First-principles data

Task: estimate the PBE result for Zr2CsSe4 (P2/m) (ISPIN = 1).
Answer: density 4.64 g/cm^3, cohesive energy 4.80 eV atom⁻¹ and DOS at the Fermi level 0.39 per eV per atom

Task: estimate the PBE result for CsAg (F-43m).
Answer: atomic volume 80 Å^3/atom